Task: estimate the HSE06 at r2SCAN's lattice result for N on O's site next to Na on Zn's site in wurtzite ZnO (P63mc) (charge -1, C3v symmetry).
Answer: mean N–Zn distance (defect N to 3 Zn neighbours) 1.929 Å